Compound, Space group, Case, Method, Remark, Result
"hydroxylated HfO2(-111) of the monoclinic phase, with 2.3 terminal and 2.3 bridging OH groups and 2.3 H2O per nm²", -, "reaction O-H* + HfCl4 → O-HfCl3* + HCl (first ligand exchange), 1.31 nm² surface cell", rev-vdW-DF2//r2SCAN+rVV10, "r2SCAN+rVV10 missed its lab check on barriers; a higher saddle may lie on the way; other bonds change too; the path ends above the lowest product, and the step's own rise may be far lower; the products lie above the transition state; the saddle covers only part of the step; the saddle may be that of another motion", "overall activation energy (maximum energy increase from any state to any later state, including desorption) 1.83 eV"
SiC, F-43m, "interstitial Si at the C core of the 90° Shockley partial, Burgers vector 1/6⟨112⟩, line along ⟨110⟩, glide plane (111), core structure: glide set, with the double-period reconstruction, one defect per 12.3 Å of line", HSE06 on r2SCAN geometries, not checked against measurements; an electronic state is unsure, (+2/0) transition level above the bulk valence band maximum for the defect in bulk material 1.85 eV
amorphous 2:1:1 indium-gallium-zinc oxide, -, "Zn atom (neighbours O at 1.87, 1.87 and 1.99 Å; nearest metal Zn at 2.86 Å; 2.24 Å from the defect) at an O vacancy (charge +2; the missing O was bonded to 1 In, 2 Ga and 1 Zn; nearest metals In at 1.9 Å, Ga at 2.2 Å, Zn at 2.2 Å, Ga at 2.3 Å and Zn at 2.9 Å)", r²SCAN, such values missed their lab check; a learned potential made the glass, electric quadrupole interaction constant C_Q(⁶⁷Zn) 47.1 MHz; η_Q 0.71
amorphous 1:1:4 indium-gallium-zinc oxide, -, "random atom, pristine", r2SCAN ΔSCF, not checked against measurements; a learned potential made the glass, "O 1s XPS binding-energy shift from the element's average in the defect-free film (mean over the 3 sites with a bonding environment of 1 In, 2 Ga and 1 Zn) 0.29 eV; O 1s XPS binding-energy shift from the element's average in the defect-free film (mean over the 6 sites with a bonding environment of 1 In, 1 Ga and 1 Zn) -0.08 eV; O 1s XPS binding-energy shift from the element's average in the defect-free film (mean over the 4 sites with a bonding environment of 1 In, 1 Ga and 2 Zn) 0.17 eV; mean Zn 2p core-level binding-energy shift over 12 sites (relative to the Zn mean in the defect-free film) 0.00 eV"
(101) surface of α-cristobalite SiO2 with a single-silanol density of 4.9 nm⁻², -, "O atom (in GeH3O3; bonded to 2 O) of the adsorbed product of the step O-GeH3* + O3 → O-GeH2(OOOH)* (earlier: Ge2H6 binds at O-H and loses GeH3 as GeH4; GeH3 = germyl), θ = 0.61 nm⁻²", HSE06 ΔSCF on r2SCAN+rVV10 geometries, "its lab check passed, but had no case like this; the product may have lower forms; less sure, as electrons probably drifted into a level that the hole pulls down", binding energy E_b of the oxygen 1s level with respect to the vacuum level of the surface without adsorbates (calibrated to one measured line) 541.07 eV; O 1s relative binding energy (substrate line set to zero) 3.12 eV
gaseous ZrCl2(OMe)2, -, name: dichlorodimethoxozirconium, binary-encounter-Bethe (BEB) theory on Hartree-Fock orbitals with an ωB97M-V threshold, not checked against measurements, total electron-impact ionization cross section at 12 eV 0.126 Å²; total electron-impact ionization cross section at 15 eV 1.80 Å²
wurtzite AlN, P6_3mc, "Zn–H complex (Zn_Al–H_i), charge +1, spin 1/2, about Cs symmetry, nucleus: H with 1 N at 1.01 Å and 1 Zn at 1.85 Å, part of the defect, 2.64 Å from the atom with the most spin", HSE06, -, isotropic component of the ¹H hyperfine tensor 2.50 MHz; axial component b of the ¹H hyperfine tensor (with A∥ = a + 2b) 1.77 MHz; Voronoi atomic spin population ρ -0.004 electrons; l = 0 projected spin population in the atom's PAW sphere 0.001 electrons; p-projected spin magnetization within the atom's PAW sphere -0.001 electrons
"clean (010) face of orthorhombic NiSi (Pnma, shortest axis b)", -, "C atom (bonded to 3 H and N; one of 8 alike) of intact adsorbed Sn(NMe2)4, θ = 0.44 nm⁻²", r2SCAN ΔSCF on r2SCAN+rVV10 geometries, "its lab check passed, but had no case like this; the thin slab distorts; the surface is metastable, as it has a lower form; at best metastable, as a reacted form is lower; a charge-transfer final state, so the main line may lie higher", "E_B(C 1s) (E_F = 0, calibrated to one experimental line) 285.18 eV"
"monoclinic ZrO2 (P21/c) alloyed with Sr and Ta at 6.25% and 12.5% of the metal sites, respectively", -, "fully relaxed Zr26Ta4Sr2O64 supercell, one special quasi-random structure", r²SCAN, -, average clamped static dielectric constant 21.6; smallest principal component of the clamped static dielectric tensor 17.2; middle eigenvalue of the static dielectric tensor at fixed strain 23.0; highest principal static relative permittivity at constant strain 24.7
reaction Ir(Me-amd)(CO)2* → Ir(CO)2* + Me-amd* on Ir(111) precovered with 7.4 Si per nm², -, "1.61 nm² cell, Me-amd: N,N'-dimethylacetamidinate", harmonic transition-state theory on optB88-vdW//rev-vdW-DF2, "the same calculation in rev-vdW-DF2 missed its lab check on clean surfaces' barriers; the barrier may be far too high, as the path may not begin at the reactant's lowest pose; the path may rise further; only an estimate, as no saddle converged; may be too fast, as any rise to the separated fragments isn't counted", reactive sticking coefficient at 300 °C (log10) 0.0
a-Ga-Zn-O (cation ratio Ga:Zn = 1:2), -, "Zn atom (bonded to 4 O; to 5 O without the defect; 2.64 Å from the defect) at interstitial H (charge -1; as a hydroxyl; nearest metals Zn at 2.5 Å, Ga at 2.5 Å, Zn at 2.6 Å, Zn at 2.7 Å and Zn at 3.0 Å)", LAK on r2SCAN geometries, "such values missed their lab check; a learned potential made the glass; metals trap two of the electrons, and in HSE06 such forms are almost never as stable as charge +1; includes a lasting rearrangement of the glass", electric quadrupole interaction constant C_Q(⁶⁷Zn) 39.0 MHz
α-TeO2, -, S substituting for O (S_O), r2SCAN with HSE06 band edges, the host's gap may be too narrow, (+4/0) CTL above the VBM 1.43 eV; (+4/0) CTL below the CBM 2.73 eV
reaction Rh(C2H4)2(acac)* + H* → Rh(C2H4)2* + Hacac* on Rh(111) precovered with 10.2 H per nm², -, "1.57 nm² cell, Hacac: acetylacetone (enol), acac: acetylacetonate", RPBE//rev-vdW-DF2, "only an estimate, as no saddle converged; the clean surface's cell may differ in width; the clean surface's value is doubtful", "transition-state destabilisation relative to the clean surface, both energies referenced to the gas (positive = less stable) 0.56 eV"
"bixbyite-phase In2O3(111) after hydroxylation, with 3.4 OH/nm² in bridging positions", -, "surface O atom (bonded to H and In, and to Ga of the adsorbate; 0.8 Å above the adsorbate-free surface's top heavy atom) beside the adsorbed product of the step O-H* + GaEt3 → O-GaEt2* + C2H6, θ = 0.56 nm⁻²", HSE06 ΔSCF on r2SCAN+rVV10 geometries, "its lab check passed, but had no case like this; the product may have lower forms", binding energy E_b of the oxygen 1s level with respect to the vacuum level of the surface without adsorbates (calibrated to one measured line) 535.74 eV; O 1s relative binding energy (substrate line set to zero) 1.92 eV
amorphous Si3N4 surface bearing 4.3 F nm⁻² and 4.3 NH nm⁻², -, "Cl atom (bonded to Al; one of 3 alike) of intact adsorbed AlCl3, θ = 0.86 nm⁻²", r2SCAN+rVV10, "one small patch, and a learned potential made the glass; the surface is metastable, as it has a lower form", Cl–Al bond length 2.14 angstrom; height above the topmost non-hydrogen atom of the adsorbate-free surface 1.1 angstrom
ordered Hf0.5Zr0.5O2, Pc, "Y–vacancy complex (Y_Zr–Va_O), O site, CN = 1 Hf + 2 Zr, ⟨d⟩ = 2.11 Å, M = 1 μB (q = +2) and 0 μB (q = +1)", HSE06, "the host also self-traps holes; such barriers missed their lab check, and real ones can be far lower", classical hole capture barrier at charge +1 from the configuration coordinate diagram 0.11 eV